Simulation summary

Compound	Space group	Theory	Remark	Result
trigonal Ga<sub>2</sub>AgCo<sub>2</sub>	P-3m1	GGA-PBEsol	-	C<sub>13</sub> 74.10 GPa; C<sub>33</sub> 320.6 GPa; C<sub>44</sub> 26.05 GPa; maximum local spin moment 0.140 Bohr magnetons; VRH Poisson's ratio 0.389; longitudinal sound speed in the polycrystalline material 4.724 km s⁻¹
TiCrIr6	P4/mmm	GGA-PBEsol	-	C<sub>13</sub> 235.3 GPa; C<sub>33</sub> 550.1 GPa; C<sub>44</sub> 277.1 GPa; maximum local spin moment 0.771 Bohr magnetons; VRH Poisson's ratio 0.234; longitudinal sound speed in the polycrystalline material 5.785 km s⁻¹
tetragonal MnZnP	P4/nmm	GGA-PBEsol	doubtful: it relaxed to a cell whose proportions differ from the given one's by over 8%	C<sub>13</sub> 111.2 GPa; C<sub>33</sub> 293.2 GPa; C<sub>44</sub> 65.56 GPa; maximum local spin moment 0.634 Bohr magnetons; VRH Poisson's ratio 0.300; longitudinal sound speed in the polycrystalline material 6.256 km s⁻¹
tetragonal InFrO<sub>2</sub>	I-42d	GGA-PBEsol	-	C<sub>13</sub> 41.67 GPa; C<sub>33</sub> 44.56 GPa; C<sub>44</sub> 23.30 GPa; VRH Poisson's ratio 0.346; longitudinal sound speed in the polycrystalline material 3.148 km s⁻¹; polycrystalline transverse sound velocity 1.526 km s⁻¹
rhombohedral CuIr<sub>3</sub>	R-3m	r²SCAN	-	C<sub>13</sub> 174.6 GPa; C<sub>33</sub> 526.8 GPa; C<sub>44</sub> 126.9 GPa; VRH Poisson's ratio 0.274; longitudinal sound speed in the polycrystalline material 5.226 km s⁻¹; polycrystalline transverse sound velocity 2.916 km s⁻¹
tetragonal Mg<sub>5</sub>O<sub>2</sub>Te<sub>3</sub>	I-4m2	HISS	-	C<sub>13</sub> 35.83 GPa; C<sub>33</sub> 113.2 GPa; C<sub>44</sub> 4.04 GPa; VRH Poisson's ratio 0.387
tetragonal GaPdRuZr	I-4m2	GGA-PBEsol	-	C<sub>13</sub> 161.1 GPa; C<sub>33</sub> 256.9 GPa; C<sub>44</sub> 79.42 GPa; free-carrier plasma energy averaged over all directions 4.634 eV; free-carrier plasma energy in the ab plane 1.816 eV; Drude plasma energy ħω_p along the c axis 7.605 eV
trigonal LuNaTe<sub>2</sub>	P-3m1	GGA-PBEsol	-	C<sub>13</sub> 16.28 GPa; C<sub>33</sub> 54.17 GPa; C<sub>44</sub> 18.43 GPa; VRH Poisson's ratio 0.244; longitudinal sound speed in the polycrystalline material 3.087 km s⁻¹; polycrystalline transverse sound velocity 1.795 km s⁻¹
tetragonal GaCuNiPd	I-4m2	GGA-PBEsol	-	C<sub>13</sub> 165.4 GPa; C<sub>33</sub> 228.8 GPa; C<sub>44</sub> 91.28 GPa; free-carrier plasma energy averaged over all directions 6.539 eV; free-carrier plasma energy in the ab plane 5.572 eV; Drude plasma energy ħω_p along the c axis 8.136 eV
trigonal Zn<sub>3</sub>HgS<sub>2</sub>Se<sub>2</sub>	P3m1	GGA-PBEsol	-	C<sub>13</sub> 43.36 GPa; C<sub>33</sub> 122.3 GPa; C<sub>44</sub> 22.09 GPa; VRH Poisson's ratio 0.329; longitudinal sound speed in the polycrystalline material 4.157 km s⁻¹; polycrystalline transverse sound velocity 2.097 km s⁻¹
Sc2HfAu	P4/mmm	HSE	-	C<sub>13</sub> 70.73 GPa; C<sub>33</sub> 136.6 GPa; C<sub>44</sub> 69.26 GPa; VRH Poisson's ratio 0.265; longitudinal sound speed in the polycrystalline material 4.245 km s⁻¹; polycrystalline transverse sound velocity 2.402 km s⁻¹
tetragonal CuAuZr<sub>2</sub>	I4/mmm	GGA-PBEsol	-	C<sub>13</sub> 129.0 GPa; C<sub>33</sub> 202.1 GPa; C<sub>44</sub> 74.95 GPa; Drude plasma energy ħω_p along the c axis 5.865 eV; ρ × λ (directional average) 6.364 10⁻¹⁶ Ω m²; ρλ perpendicular to the c-axis 5.652 10⁻¹⁶ Ω m²
ZrTaRh2	P4/mmm	GGA-PBEsol	-	C<sub>13</sub> 183.3 GPa; C<sub>33</sub> 313.9 GPa; C<sub>44</sub> 66.11 GPa; VRH Poisson's ratio 0.384; longitudinal sound speed in the polycrystalline material 4.571 km s⁻¹; polycrystalline transverse sound velocity 1.986 km s⁻¹
Mg2GeSn	I4/mmm	GGA-PBEsol	-	C<sub>13</sub> 39.85 GPa; C<sub>33</sub> 88.72 GPa; C<sub>44</sub> 13.22 GPa; free-carrier plasma energy averaged over all directions 9.409 eV; free-carrier plasma energy in the ab plane 10.20 eV; ρ × λ (directional average) 7.608 10⁻¹⁶ Ω m²
rhombohedral PtAg<sub>2</sub>F<sub>6</sub>	R-3	DFT-LDA	doubtful: it relaxed to a cell whose proportions differ from the given one's by over 8%	C<sub>13</sub> 45.02 GPa; C<sub>33</sub> 37.98 GPa; C<sub>44</sub> 12.23 GPa; VRH Poisson's ratio 0.428; longitudinal sound speed in the polycrystalline material 2.813 km s⁻¹; polycrystalline transverse sound velocity 0.998 km s⁻¹
tetragonal Ca<sub>2</sub>KCsAs<sub>2</sub>	P4mm	GGA-PBEsol	-	C<sub>13</sub> 15.61 GPa; C<sub>33</sub> 35.86 GPa; C<sub>44</sub> 3.64 GPa; VRH Poisson's ratio 0.324; longitudinal sound speed in the polycrystalline material 3.267 km s⁻¹; polycrystalline transverse sound velocity 1.668 km s⁻¹
PbFCl-type LaSeF	P4/nmm	GGA-PBEsol	-	C<sub>13</sub> 69.75 GPa; C<sub>33</sub> 121.1 GPa; C<sub>44</sub> 45.23 GPa; VRH Poisson's ratio 0.298; longitudinal sound speed in the polycrystalline material 4.737 km s⁻¹; polycrystalline transverse sound velocity 2.540 km s⁻¹
tetragonal InTaHf<sub>2</sub>	P4/mmm	GGA-PBEsol	-	C<sub>13</sub> 100.5 GPa; C<sub>33</sub> 143.4 GPa; C<sub>44</sub> 87.13 GPa; free-carrier plasma energy averaged over all directions 4.463 eV; free-carrier plasma energy in the ab plane 4.999 eV; Drude plasma energy ħω_p along the c axis 3.126 eV
LaYCu2O2Te2	P4mm	GGA-PBEsol	-	C<sub>13</sub> 55.83 GPa; C<sub>33</sub> 92.67 GPa; C<sub>44</sub> 4.87 GPa; VRH Poisson's ratio 0.391
rhombohedral KBrCl<sub>2</sub>	R-3m	DFT-LDA	-	C<sub>13</sub> 11.16 GPa; C<sub>33</sub> 42.11 GPa; C<sub>44</sub> 9.29 GPa; VRH Poisson's ratio 0.353; longitudinal sound speed in the polycrystalline material 3.095 km s⁻¹; polycrystalline transverse sound velocity 1.475 km s⁻¹
rhombohedral Mg<sub>2</sub>HgS<sub>2</sub>Se	R3m	GGA-PBEsol	-	C<sub>13</sub> 39.65 GPa; C<sub>33</sub> 77.87 GPa; C<sub>44</sub> 13.66 GPa; VRH Poisson's ratio 0.369; longitudinal sound speed in the polycrystalline material 4.103 km s⁻¹; polycrystalline transverse sound velocity 1.868 km s⁻¹
trigonal BaCa<sub>2</sub>Te<sub>3</sub>	P-3m1	GGA-PBEsol	-	C<sub>13</sub> 27.14 GPa; C<sub>33</sub> 59.25 GPa; C<sub>44</sub> 29.92 GPa; VRH Poisson's ratio 0.256; longitudinal sound speed in the polycrystalline material 3.719 km s⁻¹; polycrystalline transverse sound velocity 2.131 km s⁻¹
hexagonal Sc<sub>2</sub>CsRbTe<sub>4</sub>	P-6m2	DFT-LDA	-	C<sub>13</sub> 23.53 GPa; C<sub>33</sub> 69.36 GPa; C<sub>44</sub> 24.51 GPa; VRH Poisson's ratio 0.257; longitudinal sound speed in the polycrystalline material 3.526 km s⁻¹; polycrystalline transverse sound velocity 2.016 km s⁻¹
tetragonal zinc silicate	I-42m	AM05+U	-	C<sub>13</sub> 98.69 GPa; C<sub>33</sub> 140.9 GPa; C<sub>44</sub> 67.43 GPa; VRH Poisson's ratio 0.328; longitudinal sound speed in the polycrystalline material 6.045 km s⁻¹; polycrystalline transverse sound velocity 3.058 km s⁻¹